Calculated properties

Task: estimate the HSE06 hybrid DFT result for strontium on the barium site (SrBa) in Ba₂Sc₂O₅ (space group Pbam, no. 55) (1 in every 8 substituted).
Answer: computed widest band gap in the vicinity of the Fermi level 4.205 eV and computed E_gap (HOMO-LUMO) 4.205 eV

Task: estimate the HSE06 hybrid DFT result for tin on the gallium site (SnGa) in Ga₂Se₅ (space group I4/m, no. 87) (1 in every 8 substituted).
Answer: computed widest band gap in the vicinity of the Fermi level 1.085 eV, computed E_gap (HOMO-LUMO) 0.345 eV, net magnetic moment of the simulation cell (spin only) 1 μ_B and maximum local spin moment 0.151 μ_B

Q: What does DFT (PBEsol) give for a neutral Al-on-P antisite in Al4PAs3 (space group I-42m) (64-atom cell)?
A: The computed widest band gap in the vicinity of the Fermi level is 0.336 eV and the computed E_gap (HOMO-LUMO) is 0.000 eV.

Task: estimate the HSE06 hybrid DFT result for chlorine on the oxygen site (ClO) in ZnAlNO (space group Pmc2₁, no. 26) (1 in every 8 substituted).
Answer: computed widest band gap in the vicinity of the Fermi level 3.057 eV and computed E_gap (HOMO-LUMO) 0.000 eV

Task: estimate the HSE06 hybrid DFT result for sulfur on the fluorine site (SF) in Cs₂KCuF₆ (space group Fm3̄m, no. 225) (1 in every 24 substituted) (remark: doubtful).
Answer: computed widest band gap in the vicinity of the Fermi level 1.540 eV

Task: estimate the HSE06 hybrid DFT result for lead on the strontium site (PbSr) in SrSiO₃ (space group Pm3̄m, no. 221) (1 in every 8 substituted).
Answer: computed widest band gap in the vicinity of the Fermi level 4.418 eV and computed E_gap (HOMO-LUMO) 4.418 eV

In the lab, undoped Zr3N4 (cubic Th3P4 type, I-43d) shows a band gap of 1.6 eV (direct; spectroscopy combined with theory, soft X-ray spectroscopy).
Q: What does DD-r2SCANH give for phosphorus on the nitrogen site (PN) (3-fold site) in Zr₃N₄ (space group R3̄m, no. 166) (1 in every 28 substituted)?
A: The computed widest band gap in the vicinity of the Fermi level is 1.938 eV and the computed E_gap (HOMO-LUMO) is 1.938 eV.

Task: estimate the HSE06 hybrid DFT result for CsK₂CdF₅ (space group Immm, no. 71).
Answer: computed widest band gap in the vicinity of the Fermi level 6.420 eV and computed E_gap (HOMO-LUMO) 6.420 eV